Calculations on cubic Ca3AsI3 (No. 221) with PBE0@PBE yield a computed smallest direct gap of 2.859 eV.